Simulation summary

Formula & Space group & Method & Average Zn-site bond length (6 nearest neighbors) [Å] \\
\hline
monoclinic Zr$_{3}$Zn$_{2}$O$_{8}$ & C2/m & r²SCAN & 2.288 \\